DFT results

formula & space group & system & method & remark & result & experiment \\
\hline
In3SeF7 & P3m1 & 2D sheet, 1 monolayer & LDA & doubtful: it includes the strain energy of another functional's geometry & formation enthalpy -2.23 eV atom⁻¹ & - \\
Zn3MgSSe3 & P3m1 & - & r2SCAN & - & formation enthalpy -1.01 eV atom⁻¹ & - \\
Al2CuNi3 & P4/mmm & (110) surface, 6.1 Å slab & HSE06 & - & DOS within ~0.2 eV of EF 0.265 states/eV per atom & - \\
Ca3SeC3 & P-6m2 & (11-20) surface, 10.1 Å slab & HSE06 & - & surface energy σ 0.89 J/m2 & - \\
AgPd5Mn4 & P4/mmm & substitutional iron on the manganese site (Fe_Mn) (next to 1 Ag, 5 Mn and 8 Pd), Fe doping level: 12.5% & r2SCAN-L & not the ground state & DOS within ~0.4 eV of EF 0.450 states/eV per atom; spin polarization near the Fermi level -43.61 %; total magnetization of the cell 35.04 μB; largest atomic spin magnetic moment 4.080 μB & - \\
SnHgSe & P3m1 & - & r2SCAN & - & unit-cell parameter a 4.272 angstrom; c-axis length 5.521 angstrom & - \\
CdBaOS & P63mc & - & PBEsol & - & minimum optical phonon frequency ω_min at the Γ point (imaginary modes negative) 46.70 cm⁻¹ & - \\
1T-TiS2 & - & - & r2SCAN+rVV10 & - & unit-cell parameter a 3.411 angstrom; c-axis length 5.739 angstrom & a = 3.408, c = 5.701 Å (CdI2 type) \\
NiPd9Ta2 & P4/mmm & neutral tantalum-on-nickel antisite defect (Ta_Ni), 48-atom simulation cell & r2SCAN+rVV10 & - & DOS within ~0.4 eV of EF 0.565 states/eV per atom; spin polarization near the Fermi level -17.46 %; total magnetization of the cell 2.998 μB; largest atomic spin magnetic moment 0.964 μB & - \\
Pt2IrNb3 & P4/mmm & - & PBEsol & without LO-TO splitting & top zone-centre optical mode 231 cm⁻¹ & - \\
Hg3SeTe2 & I-4m2 & (100) surface, 6.8 Å slab & PBEsol & - & nearest-neighbor distance averaged over all atoms 2.706 angstrom; z_max − z_min of the slab's atomic positions 5.044 angstrom; closest atom–atom distance 2.621 angstrom & - \\
WMo2Ge3Si3 & Cm & neutral Ge vacancy (next to 3 Mo, 5 Si and 2 W), 27-atom cell & r2SCAN+D3(BJ)-ATM & - & DOS within ~0.4 eV of EF 0.366 states/eV per atom & - \\
InPd3Sr2Ge4 & P-4m2 & - & HSE06 & - & DOS within ~0.4 eV of EF 0.351 states/eV per atom & - \\
As2Se3 & C2/m & - & rev-vdW-DF2 & - & formation enthalpy -0.10 eV atom⁻¹ & As2Se3 (monoclinic, P21/c): formation enthalpy = -102.5 kJ/mol (298.15 K) \\
Nd2Cu2Cd & Cmmm & (110) surface, 4.0 Å film & PBEsol & doubtful & DOS within ~0.2 eV of EF 3.169 states/eV per atom & - \\
Mo4W5Ta & P4/mmm & (110) surface, 4.5 Å slab & rev-vdW-DF2 & - & work function 4.88 eV & - \\
Ca2Rh & Fm-3m & (111) surface, 15.7 Å film & MS0 & - & work function 2.58 eV & - \\
Ti2NbRu3 & P4/mmm & Pd substituting for Ru (site 3 of 4), 16.7% Pd & HSE06 & - & DOS within ~0.4 eV of EF 0.589 states/eV per atom & - \\
Co2MoSi3 & R3m & - & optB86b-vdW & - & computed lowest direct bandgap 0.959 eV & - \\
W2TaN3 & P3m1 & neutral vacancy on the nitrogen sublattice (V_N) (site 4 of 6), 48-atom simulation cell & OFR2 & - & DOS within ~0.4 eV of EF 0.550 states/eV per atom & - \\
AuPdCs2O4 & Amm2 & neutral vacancy on the palladium sublattice (V_Pd), 32-atom simulation cell & HSE06 & - & DOS within ~0.4 eV of EF 0.394 states/eV per atom & - \\
Ac2NOCl & P3m1 & neutral N vacancy, 30-atom cell & PBEsol & - & total magnetization of the cell 0.938 μB; largest atomic spin magnetic moment 0.030 μB & - \\
AuPd2 & C2/c & (001) surface, 4.6 Å slab & LDA & - & work function 5.83 eV & - \\
Ta2ZrGe6 & C222 & - & optB86b-vdW & - & DOS within ~0.4 eV of EF 0.285 states/eV per atom & - \\